Task: estimate the r2SCAN meta-GGA result for Pd$_{8}$N (space group Fm-3m).
Answer: E$_{f}$ 0.14 eV/atom

Task: estimate the r2SCAN+rVV10 result for Ho2SiI2 (space group R-3m).
Answer: E$_{f}$ -1.33 eV/atom

Task: estimate the r2SCAN meta-GGA result for Al$_{2}$CuLi$_{2}$ (space group R-3m).
Answer: E$_{f}$ -0.25 eV/atom

Q: What does r2SCAN meta-GGA give for Al$_{6}$Mn$_{6}$Lu (space group Imm2)?
A: The E$_{f}$ is -0.30 eV/atom.

Q: What does r2SCAN meta-GGA give for NiLa$_{3}$Si$_{3}$ (space group Imm2)?
A: The E$_{f}$ is -0.77 eV/atom.

Q: What does r2SCAN meta-GGA give for Hf$_{3}$AlN$_{2}$ (space group P6$_{3}$/mmc)?
A: The E$_{f}$ is -1.41 eV/atom.

Q: What does r2SCAN+rVV10 give for Pt2BiSb (space group P-6m2)?
A: The E$_{f}$ is -0.33 eV/atom.

Task: estimate the r2SCAN+rVV10 result for diyttrium tritelluride (space group Fddd) (non-spin-polarized).
Answer: E$_{f}$ -1.69 eV/atom

Task: estimate the r2SCAN+rVV10 result for GaSbSe3 (space group Cmc21).
Answer: E$_{f}$ -0.46 eV/atom

Q: What does r2SCANh give for Al$_{27}$Cu$_{9}$SbAs$_{17}$Se$_{18}$ (space group Pmm2)?
A: The E$_{f}$ is -0.71 eV/atom.

Task: estimate the r2SCAN meta-GGA result for USbSe4 (space group C2/m).
Answer: E$_{f}$ -0.89 eV/atom

Task: estimate the HSE06+D3 result for molybdenum sulfoselenide (space group P-3m1).
Answer: E$_{f}$ -0.85 eV/atom